DFT results

vacuum-separated Hf₀.₅Zr₀.₅O₂ (100) slab containing 6 cation planes and constructed from the antipolar orthorhombic structure (space group Pbca), indexed on a 10.0 × 5.2 × 5.1 Å cell, Hf and Zr in alternate planes, with 1 × (3 O replaced by 2 N) on each face per 27 Å² cell by HSE06 on r2SCAN+rVV10 geometries (remark: not checked against measurements) -> surface energy (mean of both faces, relative to the crystal and free NH3 and H2O at 0 K) 4.61 J m-2, formation energy relative to bulk monoclinic P21/c and gas-phase NH₃ and H₂O at 0 K 1326.1 meV per cation, bulk energy of the parent phase with respect to monoclinic P21/c bulk 55.4 meV per cation, magnitude of the vacuum-level step across the film 1.46 eV